Calculated properties

Calculations on the Zn_Si defect in beta-Si3N4 (charge 0, spin 1, about Cs symmetry, nucleus: N with 2 Si at 1.66 to 1.67 Å and 1 Zn at 1.89 Å, 3.17 Å from the atom with the most spin, mean of 2 alike) with hybrid DFT (HSE06) yield a ¹⁴N HFC principal value A_ii (lowest in magnitude) of 0.28 MHz, a ¹⁴N principal hyperfine coupling constant (middle by magnitude) of 0.90 MHz, a largest-magnitude principal component of the nitrogen-14 hyperfine interaction of 3.64 MHz and a core spin-polarisation contribution to the ¹⁴N Fermi contact term of -1.21 MHz.

With hybrid DFT (HSE06), we obtain for Ni on Ga's site in wurtzite GaN (P63mc) (charge 0, spin 3/2, about C3v symmetry, nucleus: N with 1 Ni at 1.95 Å and 3 Ga at 1.95 Å, 1.95 Å from the atom with the most spin, mean of 4 alike) a ¹⁴N HFC principal value A_ii (lowest in magnitude) of 7.59 MHz, a ¹⁴N principal hyperfine coupling constant (middle by magnitude) of 7.85 MHz, a largest-magnitude principal component of the nitrogen-14 hyperfine interaction of 15.7 MHz and a core spin-polarisation contribution to the ¹⁴N Fermi contact term of -3.46 MHz.

Calculations on the N_Al defect in wurtzite AlN (P63mc, hexagonal) (charge -2, spin 1, about Cs symmetry, nucleus: N with 1 N at 1.33 Å, part of the defect and with the most spin) with hybrid DFT (HSE06) yield a ¹⁴N HFC principal value A_ii (lowest in magnitude) of -13.3 MHz, a ¹⁴N principal hyperfine coupling constant (middle by magnitude) of 44.4 MHz, a largest-magnitude principal component of the nitrogen-14 hyperfine interaction of 45.8 MHz and a core spin-polarisation contribution to the ¹⁴N Fermi contact term of -37.5 MHz.